DD-RSH-CAM with spin-orbit coupling run on monoclinic CdCa4O5 (No. 12) finished: computed DD-RSH-CAM minimum direct gap minus fundamental gap = 0.16 eV